According to r2SCAN, an ordered alloy with carbon at a site fraction x = 1/8 on the aluminum sublattice of AlN (P63mc) (wurtzite structure, neutral Al7CN8 supercell, space group Cm, uniaxial tension along [0001], all other stress components relaxed) (remark: the cell distorts with no load, and only one orientation of that was followed) has a true tensile stress (at 1% tensile strain) of 3.16 GPa, a true tensile stress (at 2.5% tensile strain) of 8.14 GPa, a true tensile stress (at 5% tensile strain) of 16.4 GPa, a true tensile stress (at 7.5% tensile strain) of 24.2 GPa, a true tensile stress (at 10% tensile strain) of 30.5 GPa and a true tensile stress (at 12.5% tensile strain) of 32.9 GPa.

At the PBEsol level, V2AlC (P63/mmc) (MAX-phase structure, in tension along [0001], other stresses relaxed) shows a true tensile stress (at 15% tensile strain) of 31.1 GPa, a true tensile stress (at 17.5% tensile strain) of 32.8 GPa, a true tensile stress (at 20% tensile strain) of 33.5 GPa, a true tensile stress (at 22.5% tensile strain) of 33.1 GPa and a true tensile stress (at 25% tensile strain) of 31.9 GPa.

According to RPBE, tetragonal NbAl3 (I4/mmm) (D022 lattice held at a constant hydrostatic pressure of 8 GPa and strained in tension along [100], other stresses relaxed, stress and strain counted from the state at pressure) (remark: past the first instability in r2SCAN) has a true tensile stress (at 14.5% tensile strain) of 24.1 GPa, a true tensile stress (at 15% tensile strain) of 23.8 GPa, a true tensile stress (at 15.6% tensile strain) of 23.3 GPa, a true tensile stress (at 16.2% tensile strain) of 22.0 GPa and a true tensile stress (at 17.5% tensile strain) of 2.72 GPa.

At the PBEsol level, hexagonal BeO (P63mc) (WZ, [2-1-10] tension, other σ_ij = 0) shows a true tensile stress (at 15% tensile strain) of 37.3 GPa, a true tensile stress (at 17.5% tensile strain) of 40.1 GPa and a true tensile stress (at 20% tensile strain) of 42.1 GPa.

According to PBEsol, cubic InAs (F-43m) (under [221] uniaxial tensile stress) has a true tensile stress (at 15% tensile strain) of 8.75 GPa, a true tensile stress (at 17.5% tensile strain) of 9.28 GPa, a true tensile stress (at 18.8% tensile strain) of 9.28 GPa, a true tensile stress (at 19.5% tensile strain) of 9.27 GPa, a true tensile stress (at 20% tensile strain) of 9.21 GPa and a true tensile stress (at 20.6% tensile strain) of 9.14 GPa.

According to RPBE, orthorhombic HfO2 (Pca21) (polar orthorhombic, axes b < c < a, uniaxial tension along [010], other stresses relaxed) has a true tensile stress (at 12.5% tensile strain) of 34.2 GPa, a true tensile stress (at 13.1% tensile strain) of 34.0 GPa, a true tensile stress (at 13.8% tensile strain) of 33.1 GPa and a true tensile stress (at 15% tensile strain) of 29.6 GPa.

According to r2SCAN, TaC (Fm-3m) (in tension along [110], other stresses relaxed) has a true tensile stress (at 1% tensile strain) of 5.24 GPa, a true tensile stress (at 2.5% tensile strain) of 12.7 GPa, a true tensile stress (at 5% tensile strain) of 23.2 GPa and a true tensile stress (at 7.5% tensile strain) of 32.3 GPa.

According to PBEsol, an ordered alloy with As on 1 of 8 P sites in InP (F-43m) (neutral In8P7As cell of symmetry F-43m, in tension along [111], other stresses relaxed) has a true tensile stress (at 1% tensile strain) of 1.03 GPa, a true tensile stress (at 2.5% tensile strain) of 2.59 GPa, a true tensile stress (at 5% tensile strain) of 5.07 GPa, a true tensile stress (at 7.5% tensile strain) of 7.36 GPa, a true tensile stress (at 10% tensile strain) of 9.36 GPa and a true tensile stress (at 12.5% tensile strain) of 10.9 GPa.

According to r2SCAN, Ni3Al (Pm-3m) (L12 structure, in tension along [100], other stresses relaxed) (remark: past the first instability in PBEsol) has a true tensile stress (at 12.5% tensile strain) of 22.3 GPa, a true tensile stress (at 15% tensile strain) of 26.2 GPa, a true tensile stress (at 17.5% tensile strain) of 29.2 GPa, a true tensile stress (at 20% tensile strain) of 31.6 GPa, a true tensile stress (at 22.5% tensile strain) of 33.8 GPa and a true tensile stress (at 25% tensile strain) of 35.5 GPa.

According to RPBE, cubic RhAl (Pm-3m) (under [100] uniaxial tensile stress) has a true tensile stress (at 15% tensile strain) of 14.9 GPa, a true tensile stress (at 17.5% tensile strain) of 17.3 GPa, a true tensile stress (at 20% tensile strain) of 19.3 GPa, a true tensile stress (at 22.5% tensile strain) of 21.2 GPa and a true tensile stress (at 25% tensile strain) of 22.9 GPa.

According to RPBE, cubic CaO (Fm-3m) (under [100] uniaxial tensile stress) (remark: past the first instability in r2SCAN) has a true tensile stress (at 10% tensile strain) of 7.96 GPa, a true tensile stress (at 12.5% tensile strain) of 8.56 GPa, a true tensile stress (at 15% tensile strain) of 8.86 GPa, a true tensile stress (at 17.5% tensile strain) of 8.93 GPa, a true tensile stress (at 20% tensile strain) of 8.83 GPa and a true tensile stress (at 22.5% tensile strain) of 8.61 GPa.

At the RPBE level, ZnO (P63mc) (wurtzite structure, under a constant hydrostatic tension of 2 GPa, in tension along [0001], other stresses relaxed, stress and strain counted from the hydrostatic state) shows a true tensile stress (at 1% tensile strain) of 1.43 GPa, a true tensile stress (at 2.5% tensile strain) of 3.62 GPa, a true tensile stress (at 5% tensile strain) of 7.42 GPa, a true tensile stress (at 7.5% tensile strain) of 11.0 GPa, a true tensile stress (at 10% tensile strain) of 13.9 GPa and a true tensile stress (at 11.2% tensile strain) of 14.6 GPa.

At the r2SCAN level, hexagonal Co (P63/mmc) (relaxed [0001] tensile loading at a fixed hydrostatic pressure of 8 GPa, with the pressurized crystal as the stress and strain reference) (remark: past the first instability in PBEsol) shows a true tensile stress (at 27.5% tensile strain) of 45.3 GPa, a true tensile stress (at 30% tensile strain) of 46.2 GPa, a true tensile stress (at 32.5% tensile strain) of 46.5 GPa, a true tensile stress (at 35% tensile strain) of 46.4 GPa, a true tensile stress (at 37.5% tensile strain) of 46.0 GPa and a true tensile stress (at 40% tensile strain) of 45.2 GPa.

At the RPBE level, hexagonal CrSi2 (P6222) (C40, tension ∥ [2-1-10], all other σ_ij = 0) shows a true tensile stress (at 1% tensile strain) of 3.46 GPa, a true tensile stress (at 2.5% tensile strain) of 8.17 GPa, a true tensile stress (at 5% tensile strain) of 14.8 GPa, a true tensile stress (at 7.5% tensile strain) of 20.0 GPa, a true tensile stress (at 10% tensile strain) of 24.0 GPa and a true tensile stress (at 12.5% tensile strain) of 26.9 GPa.

According to PBEsol, hexagonal Ti2AlC (P63/mmc) (MAX phase, tensile loading along [10-10] under uniaxial-stress conditions) (remark: past the first instability in r2SCAN) has a true tensile stress (at 15% tensile strain) of 28.8 GPa, a true tensile stress (at 17.5% tensile strain) of 30.1 GPa, a true tensile stress (at 20% tensile strain) of 30.6 GPa, a true tensile stress (at 22.5% tensile strain) of 30.3 GPa and a true tensile stress (at 25% tensile strain) of 28.9 GPa.

According to PBEsol, cubic GaSb (F-43m) (under [210] uniaxial tensile stress) has a true tensile stress (at 1% tensile strain) of 0.71 GPa, a true tensile stress (at 2.5% tensile strain) of 1.75 GPa, a true tensile stress (at 5% tensile strain) of 3.37 GPa, a true tensile stress (at 7.5% tensile strain) of 4.84 GPa, a true tensile stress (at 10% tensile strain) of 6.14 GPa and a true tensile stress (at 12.5% tensile strain) of 7.19 GPa.